{"formula": "lanthanum palladium gold silicide LaPdAuSi2", "sg": "I-4m2", "xc": "r²SCAN", "mean ε2 over 800–2500 nm (interband only, no Drude term)": 20}
{"formula": "Lu2NS", "sg": "P63/mmc", "xc": "r²SCAN", "mean ε2 over 800–2500 nm (interband only, no Drude term)": 1.2}
{"formula": "ZrSn2", "sg": "P6222", "xc": "r²SCAN", "mean ε2 over 800–2500 nm (interband only, no Drude term)": 29}
{"formula": "Sc3RuPt2Ga3", "sg": "P-62m", "xc": "r²SCAN", "mean ε2 over 800–2500 nm (interband only, no Drude term)": 34}
{"formula": "titanium niobium indium carbide Ti4Nb2In2C", "sg": "I4/mmm", "xc": "r²SCAN", "mean ε2 over 800–2500 nm (interband only, no Drude term)": 31}
{"formula": "intermetallic FePt2", "sg": "Cmcm", "xc": "r²SCAN", "mean ε2 over 800–2500 nm (interband only, no Drude term)": 45}
{"formula": "intermetallic Ag2Au3", "sg": "I4/mmm", "xc": "r²SCAN", "mean ε2 over 800–2500 nm (interband only, no Drude term)": 14}
{"formula": "hafnium zirconium carbide Hf2Zr2C3", "sg": "C2/m", "xc": "r²SCAN", "mean ε2 over 800–2500 nm (interband only, no Drude term)": 17}